Calculated properties

Mg2SeTe (I-42d); DFT (r2SCAN); lattice parameter a: 6.203 angstrom; c lattice constant: 12.36 angstrom; D_calc: 3.565 g cm⁻³; mean nearest-neighbor separation: 2.637 angstrom; shortest bond length from Se to its first coordination sphere: 2.588 angstrom; longest Se–X distance (X = first-shell neighbor): 2.588 angstrom
zinc-blende cadmium selenide (F4̄3m), biaxial ε∥ = -1%, (110) plane; hybrid DFT (HSE06); minimum optical phonon frequency ω_min at the Γ point (imaginary modes negative): 164.5 1/cm
Ga₂AlBAs₄ (P4̄2m); DFT (PBEsol); cell volume per atom: 20.2 A^3/atom
Ti5WC3 (P3m1); MACE-MPA-0 (machine-learned potential); Voigt–Reuss–Hill shear modulus: 47.33 GPa; VRH Young's modulus: 130.0 GPa; elastic tensor component C11: 355.1 GPa; elastic tensor component C12: 106.8 GPa; elastic tensor component C13: 77.45 GPa; elastic tensor component C33: 307.2 GPa
Ti2IrSi5 (C222); DFT (PBEsol) (remark: without LO-TO splitting); ω_max(Γ): 428 1/cm
Ti₄S₇Te (R3m); hybrid DFT (HSE06); minimum optical phonon frequency ω_min at the Γ point (imaginary modes negative): 77.75 1/cm
intermetallic Ti₃TaIn₂ (P4/mmm); DFT (r2SCAN); resistivity ρ at 300 K: 37.0 μΩ cm
Ba4SnSiS8 (Pm); MACE-MPA-0 (machine-learned potential); cell volume per atom: 29.5 A^3/atom
Mg2PH (R-3m); RPA@r²SCAN; ΔEf: -0.33 eV per atom
barium strontium niobium oxide BaSrNb₂O₆ (Fm3̄m), 7.5 GPa; SOGGA (remark: without LO-TO splitting); ω_max(Γ): 800 1/cm
intermetallic BaLaZn₄ (P6/mmm); DFT (r2SCAN) (remark: doubtful); phonon-limited basal-plane resistivity at room temperature: 91.12 μΩ cm; c-axis resistivity due to electron-phonon scattering at room temperature: 552.4 μΩ cm; electron-phonon coupling constant λ: 2.619; electronic MFP λe (T = 300 K): 1.874 nm
Ca2Ni3 (P-3m1); DFT (PBEsol); K0: 43 GPa